| Crystal | Symmetry | System | Functional | Result |
|---|---|---|---|---|
| Cs2LaF5 | Pnma | - | DFT (r2SCAN) | net magnetic moment 0.00 μB per atom |
| calcium lanthanum gallium antimonide (Ca<sub>3</sub>LaGaSb<sub>4</sub>) | P2<sub>1</sub>/m, no. 11 | - | DFT (r2SCAN) | net magnetic moment 0.00 μB per atom |
| iron nickel silicide (Fe<sub>3</sub>Ni<sub>2</sub>Si<sub>3</sub>) | P6<sub>3</sub>/mcm, no. 193 | double counting: fixed, bands: r2scan, kelvin: 600 | r2SCAN+DMFT at 600 K with a fixed double counting, paramagnetic | paramagnet's gap by DMFT 0.0 eV; paramagnet's largest lasting local moment along one axis by DMFT 0.60 μB; largest instantaneous local moment along one axis by DMFT 1.80 μB |
| VWSiO<sub>5</sub> | C2/c, no. 15 | - | hybrid DFT (HSE06) | largest atomic moment 2.10 μB; magnetisation 0.12 T |